DFT results

compound & symmetry & method & DOS near E_F (about ±0.2 eV) [states/eV per atom] \\
\hline
ordered IrIn0.5Ga0.5 & P4/mmm, No. 123 & optB86b-vdW & 0.319 \\